Q: What does DD-PBE0 on HSE06 geometries give for C on O's site next to Cl on O's site in monoclinic ZrO2 (space group P21/c) (charge -2, spin 1/2, on the O site with 4 Zr at a mean 2.21 Å and the O site with 3 Zr at a mean 2.09 Å, about C1 symmetry, nucleus: Cl with 3 Zr at 2.41 to 2.64 Å, 2 O at 2.63 to 2.69 Å and 1 C at 2.72 Å, part of the defect, 2.41 Å from the atom with the most spin)?
A: The quadrupolar coupling constant C$_Q$ of chlorine-35 is 11.5 MHz and the spin-up minus spin-down electron count in the atom's Voronoi cell is 0.015 electrons.

Q: What does r2SCAN on HSE06 geometries give for the complex formed by aluminum-site gallium and oxygen-site chlorine in alpha-Al$_2$O$_3$ (space group R-3c) (charge 0, spin 1/2, about C1 symmetry, nucleus: Cl with 3 Al at 2.13 to 2.23 Å and 1 Ga at 2.43 Å, part of the defect, 2.43 Å from the atom with the most spin) (remark: this charge is never the stable one; the sign means little, as η is near 1)?
A: The quadrupolar coupling constant C$_Q$ of chlorine-35 is 13.7 MHz.